First-principles data

| Crystal | System | Functional | Remark | Monolayer thickness (from the uncoated surface's top atom to the molecules', not counting H) [Å] |
|---|---|---|---|---|
| bare Ni(111) | ordered monolayer of the sulfonic acid C8H18O3S (R-SO3H → RSO3* + ½ H2, R = octyl), 4.81 molecules per nm², 1 per cell | rev-vdW-DF2 | this kind of calculation missed its lab check | 11.4 |
| clean hexagonal La2O3(0001) slab | ordered monolayer of the carboxylic acid C7H6O2 (R-COOH → RCOO* + H*, R = phenyl, H* on a surface anion), packing density 4.99 molecules/nm², 2 per supercell | rev-vdW-DF2 | this kind of calculation missed its lab check; includes a rearrangement of the surface | 6.1 |
| clean (100) facet of ZrN | ordered monolayer of the thiol C18H38S (R-SH → RS* + ½ H2, R = octadecyl), packing density 3.82 molecules/nm², 2 per supercell | rev-vdW-DF2 | this kind of calculation missed its lab check | 17.2 |
| adsorbate-free α-Al2O3(1-102) | ordered monolayer of the thiol C18H38S (R-SH → RS* + H*, R = octadecyl, H* on a surface anion), packing density 2.74 molecules/nm², 2 per supercell | rev-vdW-DF2 | this kind of calculation missed its lab check | 13.1 |
| bare Cu(110) | ordered monolayer of the phosphonic acid C8H19O3P (R-PO(OH)2 → RPO3H* + ½ H2, R = octyl), 4.46 molecules per nm², 2 per cell | rev-vdW-DF2 | this kind of calculation missed its lab check | 10.6 |
| clean rutile SnO2(110) slab | ordered monolayer of the carboxylic acid C13H26O2 (R-COOH → RCOO* + H*, R = dodecyl, H* on a surface anion), packing density 3.11 molecules/nm², 2 per supercell | rev-vdW-DF2 | this kind of calculation missed its lab check; sensitive to the slab's thickness | 9.8 |
| clean wz-ZnO(10-10) surface | ordered monolayer of the alcohol C12H26O (R-OH → RO* + H*, R = dodecyl, H* on a surface anion), packing density 3.98 molecules/nm², 2 per supercell | rev-vdW-DF2 | this kind of calculation missed its lab check; protons moved, so the layer isn't quite the equation's product | 12.0 |